Formula, Space group, Case, Theory, Remark, Result
hafnium zirconate (HfZrO₄), Cmmm, calcium substitutional on zirconium, DFT-r2SCAN, -, no. of unpaired e⁻ (charge 0) 0.0; no. of unpaired e⁻ (charge -1) 1; no. of unpaired e⁻ (charge -2) 0.0
cobalt metal (Co), Fm3̄m, "bromine interstitial, ferromagnetic, most favourable site, Br supplied by gas-phase Br₂", PBEsol on rescaled RPBE geometries, "not checked against measurements; the small cell strains the interstitial, raising its energy", solution energy without ZPE correction 5.72 eV; ZPE-corrected solution energy (ZPE from RPBE) 5.75 eV
alpha-cristobalite SiO₂ (101) surface carrying 4.9 × 10¹⁴ single silanols/cm², -, "band of the bend of OH bonded to Hf and Si (the higher in wavenumber of 2 such; one mode per cell) at the reacting site before the step Hf-O-H* + SiMe3(NMe2) → Hf-O-SiMe3* + HNMe2 (earlier: HfCl4 binds at O-H and loses Cl as HCl, then H2O replaces the grafted group's Cl with OH, releasing HCl (three times)), 1.6 nm² supercell", DFT-PBEsol, not checked against measurements, IIR per cell (E ⊥ surface) 31 km/mol
cubic diamond (carbon), -, "oxygen–oxygen complex (O_C–O_C), charge +1, spin 1/2, about Cs symmetry, nucleus: C with 4 C at 1.47 to 1.55 Å, 1.47 Å from the atom with the most spin, mean of 2 alike", PBEsol on HSE06 geometries, -, ¹³C Fermi contact term a -20.5 MHz; dipolar ¹³C hyperfine coupling constant T (A∥ = a_iso + 2T) 1.18 MHz; Voronoi spin population of the atom 0.006 electrons
hydroxylated w-ZnO(0001) with a bridging OH coverage of 5.6 nm⁻², -, "O atom (bonded to C, and to Zn of the surface; accepting an H bond from O; one of 2 alike) of intact adsorbed CO2, coverage 0.92 × 10¹⁴ cm⁻²", r2SCAN+rVV10, the slab has an unscreened polarization field; a bond of the surface opens, "d(O–C) 1.28 angstrom; distance from adsorbate O to the bonded surface Zn atom 2.01 angstrom; hydrogen-bond distance to the H of the donor O–H group 2.10 angstrom; height along the surface normal, measured from the adsorbate-free slab's topmost heavy atom 0.6 angstrom"
pristine Ru(0001) slab, -, "band of the skeletal bend at N bonded to two C and two Ru (mixed with the Ru-C stretch of CH2 bonded to N and Ru; one mode per cell) at the reacting site after the step NMe2* → MeN=CH2* + H* (earlier: NMe2 is adsorbed alone), 1.0 nm² supercell", rev-vdW-DF2, such values missed their lab check in r2SCAN+rVV10; the product may have lower forms, harmonic frequency ω 568 1/cm
"Cu(100), with half a layer of Cl in fourfold hollows (c(2×2))", -, "recoil ejection of CuCl from the surface, CuCl kicked as a unit along the outward surface normal, shared ligands included, bound by 8 Cu-Cu, 1 Cu-Cl and 3 Cl-Cu bonds, Cu 1.66 Å below the topmost atom, 1.01 nm² supercell, T = 0 K, one 6.222 eV recoil trajectory", r2SCAN molecular dynamics, -, "local moment μ(CuCl) (within atomic spheres, t = 15.7 fs) 0.00 μ_B; local moment μ(CuCl) (within atomic spheres, t = 32.33 fs) 0.00 μ_B; local moment μ(CuCl) (within atomic spheres, t = 49.31 fs) 0.00 μ_B; local moment μ(CuCl) (within atomic spheres, t = 70.59 fs) 0.00 μ_B; local moment μ(CuCl) (within atomic spheres, t = 88.41 fs) 0.00 μ_B; local moment μ(CuCl) (within atomic spheres, t = 111.53 fs) 0.00 μ_B"
gaseous RuOBr2, -, name: dibromooxoruthenium, binary-encounter-Bethe (BEB) theory on G0W0 levels//ωB97X-D3(BJ), not checked against measurements; a ground state's spin is unsure, total electron impact ionisation cross-section at 70 eV 14.9 Å²; total electron impact ionisation cross-section at 100 eV 14.4 Å²; total electron impact ionisation cross-section at 200 eV 11.3 Å²; total electron impact ionisation cross-section at 500 eV 6.66 Å²; total electron impact ionisation cross-section at 1000 eV 4.04 Å²
bare InAs(110), -, "Cl atom (bonded to In of the surface) of the adsorbed product of the step MoO2Cl2 → MoO2Cl* + Cl*, coverage 0.64 per nm²", PBEsol ΔSCF on r2SCAN+rVV10 geometries, not checked against measurements; the product may have lower forms, Cl 2p3/2 binding energy minus that of Cl bonded to Mo in gaseous MoO₂Cl₂ -4.08 eV
β-trisilicon tetranitride, -, "carbon–vacancy complex (C_Si–V_N), N site surrounded by 3 Si atoms averaging 1.73 Å away, m_tot(q = +3) = 0 μB, m_tot(q = +2) = 1 μB", DFT-r2SCAN, one charge is never the lowest (negative U); such values missed their lab check, "ħω_eff, charge state q = +3, along the +3/+2 configuration coordinate 28 meV; structural relaxation energy of the q = +2 state from the atomic positions of the q = +3 state 1.93 eV; HR factor, q = +2, starting at the q = +3 geometry 49; ħω_eff, charge state q = +2, along the +3/+2 configuration coordinate 36 meV"
AlCl adsorbed on the (101̄1) facet of Ni₂Al₃ with Al as the terminating layer, -, -, r2SCAN+rVV10//rev-vdW-DF2, the same calculation in rev-vdW-DF2 missed its lab check on binding energies, harmonic free energy of adsorption at 10 Pa and 200 °C -1.43 eV; harmonic free energy of adsorption at 10 Pa and 300 °C -1.20 eV; harmonic free energy of adsorption at 10 Pa and 400 °C -0.96 eV
Si on C's site near the interface of nitrided SiO2 on the polar faces of 4H-SiC, -, "0.4 Å into the 4H-SiC from interface 2, the C face, (000-1), of 4H-SiC against nitrided SiO2, at a site bonded to 1 O + 3 Si, Fermi level at the VBM of 4H-SiC, against Si and graphite", DFT-HSE06, one site in one model; not checked against measurements, formation energy of the +1 charge state 0.06 eV; formation energy of the 0 charge state 0.18 eV
amorphous oxide of Ga and Zn in the atomic ratio 1:1, -, "O atom (bonded to 2 Ga and 1 Zn at 1.84 to 1.95 Å), defect-free, melt-quenched sample 5", LAK on r2SCAN geometries, such values missed their lab check; a learned potential made the glass, C_Q (e²qQ/h) of ¹⁷O 6.15 MHz
2.0 HCl nm⁻² on initially bare Si(111) with the (2×2) adatom–rest-atom reconstruction, -, surface unit cell of 1.53 nm², HSE06//r2SCAN+rVV10, "a rebuilt layer, which a real surface needn't reach; r2SCAN+rVV10 missed its lab check on level shifts", "vacuum potential energy step change from the unmodified surface, relative to the deep-slab potential 0.30 eV"
amorphous oxide of Ga and Zn in the atomic ratio 1:2, -, "Zn atom (bonded to 3 O; to 4 O without the defect; 3.63 Å from the defect) at interstitial H (charge -1; as a hydroxyl; nearest metals Zn at 2.5 Å, Zn at 2.6 Å, Ga at 2.7 Å, Zn at 2.7 Å and Ga at 2.7 Å)", DFT-r2SCAN, "not checked against measurements; a learned potential made the glass; metals trap two of the electrons, and in HSE06 such forms are almost never as stable as charge +1; includes a lasting rearrangement of the glass; without the cell's charged background, about 0.2 eV higher per unit of positive charge; with the core hole its sign may differ", "initial-state Zn 1s core-level binding energy shift relative to the Zn average in the defect-free film 0.70 eV; Zn 1s BE shift (initial state only, same atom, defective minus pristine) 0.41 eV"
"dicobalt hexacarbonyl tert-butylacetylene adsorbed on fluorinated bixbyite Y2O3(111), with 3.1 bridging F per nm²", -, "undissociated, 0.52 molecules/nm²", RPBE-D3//r2SCAN+rVV10, not checked against measurements; a bond of the surface opens, E_ads (negative for stable adsorption) -0.71 eV
one Si atom on free-standing graphene with a single C vacancy whose 3 rim atoms are replaced by N, -, -, rev-vdW-DF2 on r2SCAN+rVV10 geometries, "r2SCAN+rVV10 missed the one such barrier measured; partly strain, at r2SCAN+rVV10's lattice constant", "saddle-point energy for passage through the sheet relative to the isolated atom -3.22 eV; saddle-point energy for passage through the sheet, relative to the pristine-sheet adatom -2.54 eV"
oxidation by aqueous H₂SO₅ of the Ge–H bond in SiGe modeled as a GeH(SiH₃)₂–H cluster, -, "one-step oxidation mechanism, with 3 additional explicit waters, etchant as a preformed complex at 1 M", ωB97M-V/C-PCM//B3LYP-D4, this method missed its lab check, Gibbs energy change ΔG for forming the prereaction complex from the separated reactants at 25 °C 35.5 kJ mol⁻¹; ΔG of the product complex vs. separated reactants (25 °C) -348.4 kJ mol⁻¹
amorphous oxide of Ga and Zn in the atomic ratio 2:1, -, "Ga atom (neighbours O at 1.84, 1.84, 1.84 and 1.92 Å; nearest metal Ga at 3.03 Å; 4.82 Å from the defect) at an O vacancy (charge +1; the missing O was bonded to 2 Ga and 1 Zn; nearest metals Ga at 1.7 Å, Ga at 1.8 Å, Zn at 2.1 Å, Zn at 3.1 Å and Ga at 3.3 Å)", DFT-r2SCAN, a learned potential made the glass; this form is never the stable one in HSE06, s-orbital spin population in the atom's PAW sphere 0.005 electrons; p spin population ρp inside the atom's PAW sphere 0.002 electrons; d-orbital spin population in the atom's PAW sphere 0.001 electrons
gas-phase abstraction reaction of Si(CH₃)₄ with CH₃ to give Si(CH₂)(CH₃)₃ and CH₄, -, -, CCSD(T)//ωB97X-D3(BJ), the same calculation in ωB97M-V missed its lab check on activation energies, activation enthalpy ΔH‡ at 298 K for the doublet pathway from isolated reactants 52.7 kJ mol⁻¹
amorphous indium gallium zinc oxide with an atomic ratio of In:Ga:Zn = 1:4:1, -, "Ga atom (neighbours O at 1.85, 1.86, 1.86 and 1.89 Å; nearest metal Ga at 3.17 Å; 4.64 Å from the defect) at an O vacancy holding one H (charge 0; as H on metal; the missing O was bonded to 3 Ga; nearest metals Ga at 1.8 Å, Ga at 2.1 Å, Ga at 2.3 Å, Zn at 2.8 Å and Ga at 3.1 Å)", LAK on r2SCAN geometries, a learned potential made the glass; this form is never the stable one in HSE06, s-orbital spin population in the atom's PAW sphere 0.007 electrons; p spin population ρp inside the atom's PAW sphere 0.005 electrons; d-orbital spin population in the atom's PAW sphere 0.001 electrons
Al(CH₃)₃* dissociation to Al(CH₃)₂* and CH₃* on the Al-terminated Al₃Ta(110) surface at a precoverage of 15.1 F nm⁻², -, 1.4 nm² surface supercell, r2SCAN+rVV10//rev-vdW-DF2, "the same calculation in rev-vdW-DF2 missed its lab check on clean surfaces' barriers; the layer has a lower arrangement that the search missed; the surface itself rearranges; counts from the reactant's rearranged layer; the top may be too high, as its layer is in a higher form than the reactant's; the search may have missed a lower arrangement of the layer; may include a further rebuilding of the surface; the path may rise further; any barrier to entering the layer is left out; only an estimate, as no saddle converged", "Ea,app (from the gas-phase reactant) -0.92 eV"
pristine Mo(110) slab, -, "band of the Al-C stretch of CH3 bonded to Al (mixed with the rock of CH3 bonded to Al; one mode per cell) at the reacting site after the step AlMe2(OiPr) → AlMe(OiPr)* + Me*, 1.1 nm² supercell", rev-vdW-DF2, the product may have lower forms, ⟨d⟩ of the stretching bonds 1.972 angstrom
amorphous In-Ga-Zn oxide (In:Ga:Zn = 3:2:1), -, "Ga atom (bonded to 4 O at 1.81 to 1.89 Å), defect-free, quenched sample 8", r2SCAN with semicore states, such values missed their lab check; a learned potential made the glass, nuclear quadrupole coupling constant C_Q of ⁷¹Ga 15.5 MHz
"SiH₄(ads) → SiH₃(ads) + H(ads) on Si-terminated NbSi₂(101̄2), CH₃-precovered at 7.8 nm⁻²", -, 1.53 nm² surface supercell, rev-vdW-DF2, "not checked against measurements; the surface itself rearranges; the layer rearranges into a higher form than its reference, and a lower one may exist; may include a further rebuilding of the surface", ΔE_rxn (species adsorbed separately) -0.63 eV
hydrolytic cleavage of the silicon–nitrogen bond of the SiCN model compound SiF₃-NHSi(CH₃)₃ facilitated by aqueous H₃PO₄, -, "associative pathway, 3 additional explicit waters, etchant concentration 1 mol/L", PBE0-D3(BJ)/SMD//B3LYP-D4, this method missed its lab check; ωB97M-V's Si-N barriers are far below those from measured etch rates, "ΔG‡(25 °C, largest rise from reactants or any earlier minimum) 56.6 kJ mol⁻¹; log10 of the Eyring rate constant per bond (s⁻¹) at 25 °C and 1 M etchant 2.9"
gaseous PbI2, -, name: lead diiodide, binary-encounter-Bethe (BEB) theory on G0W0 levels//ωB97X-D3(BJ), "not checked against measurements; too low, as an outer core shell is left out", Maxwellian EII rate coefficient at kT_e = 2 eV 1.3e-15 m³/s; Maxwellian EII rate coefficient at kT_e = 3 eV 8.2e-15 m³/s; Maxwellian EII rate coefficient at kT_e = 5 eV 4.1e-14 m³/s; Maxwellian EII rate coefficient at kT_e = 10 eV 1.6e-13 m³/s
the reaction SiIN(C(CH3)(NCH(CH3)2))(CH(CH3)2)* → iPr-amd* + SiI* on Co/Si-terminated CoSi2(110), -, "iPr-amd: N,N'-diisopropylacetamidinate", RPBE//rev-vdW-DF2, not checked against measurements, ΔE_rxn (species adsorbed separately) -0.96 eV
AlCl on Rh(100), -, 1.16 nm² surface supercell, optB88-vdW//rev-vdW-DF2, not checked against measurements; lies above a mixture of thinner and denser layers in rev-vdW-DF2, "average chemisorption or physisorption energy per adsorbate at 3.4 per nm², negative if bound -3.81 eV; average chemisorption or physisorption energy per adsorbate at 5.2 per nm², negative if bound -3.84 eV; average chemisorption or physisorption energy per adsorbate at 12.0 per nm², negative if bound -3.10 eV"
quartz-type germanium(IV) oxide, -, "phosphorus substitutional on germanium, spin-polarized, total moment 1 μB at charge state 0 and 0 μB at charge state -1", DFT-r2SCAN, "one charge is never the lowest (negative U); such barriers missed their lab check, and real ones can be far lower", classical electron capture barrier at charge 0 from the configuration coordinate diagram 0.01 eV; Marcus barrier for electron capture in charge state 0 0.01 eV; Marcus barrier for hole capture in charge state -1 1.03 eV
"Ni_4 on OH-covered monoclinic HfO₂(1̄11) (terminal OH: 2.3 nm⁻², bridging OH: 2.3 nm⁻²)", -, "lowest-energy structure found, unreacted with the surface", HSE06+D3(BJ)//r2SCAN+rVV10, the same calculation in r2SCAN+rVV10 missed its lab check, island binding energy per atom with respect to well-separated adatoms (> 0 if bound) 0.57 eV; Eb = (E_slab + n E_atom − E_cluster/slab)/n 2.59 eV; fragmentation energy into adsorbed clusters of 2 and 2 atoms 0.90 eV
zirconium(IV) silicate (ZrSiO₄), I4₁/amd, "yttrium substitutional on zirconium, charge +1, spin 1, about C1 symmetry, nucleus: O with 1 Si at 1.67 Å, 1 Zr at 2.20 Å and 1 Y at 2.61 Å, with the most spin", DFT-HSE06, -, p contribution to the site's PAW-sphere spin magnetisation 0.485 electrons